{"formula": "substitutional N on the O site near the interface of Al2O3 on Al0.25Ga0.75N(0001)", "case": "Al0.25Ga0.75N(0001)/a-Al2O3, Ga face, interface 1, 4.7 Å into a-Al2O3, site coordinated by 3 Al", "xc": "HSE06 hybrid DFT", "remark": "one site in one model; a metastable level; includes a wider rearrangement of the stack; this method missed its lab check", "ε(+1/0) − E_VBM, a-Al2O3 [eV]": 1.32, "CTL (+1/0) depth below the a-Al2O3 CBM [eV]": 4.11}
{"formula": "an O vacancy with added H near the interface of amorphous Al2O3 on amorphous SiO2", "case": "0.5 Å into the amorphous SiO2 from interface 1", "xc": "TASK", "remark": "one site in one model; the passivant doesn't stay bonded at the defect; includes a wider rearrangement of the stack; an unsure charge correction; its depth differs with its charge; the same calculation in HSE06 missed its lab check", "ε(+3/+1) − E_VBM, a-Al2O3 [eV]": 1.14}
{"formula": "N on O's site near the interface of amorphous Al2O3 on amorphous InGaZn4O7", "case": "0.3 Å into the amorphous Al2O3 from interface 1, at a site bonded to 1 Al + 1 Ga + 2 Zn", "xc": "HSE06 hybrid DFT", "remark": "one site in one model; a metastable level; includes a wider rearrangement of the stack; not converged with the cell's size; this method missed its lab check", "ε(+1/0) − E_VBM, a-Al2O3 [eV]": 1.15, "CTL (+1/0) depth below the a-Al2O3 CBM [eV]": 4.29}
{"formula": "C vacancy near the interface of Al2O3 on the (0001) face of 4H-SiC", "case": "1.4 Å deep in 4H-SiC from interface 1, Al2O3 on the (0001) Si face, 4-fold Si-coordinated site", "xc": "HSE06 hybrid DFT", "remark": "one site in one model; a metastable level; the defect moves or rebonds away from this site; this method missed its lab check", "ε(+1/0) − E_VBM, a-Al2O3 [eV]": 3.39, "CTL (+1/0) depth below the a-Al2O3 CBM [eV]": 2.05}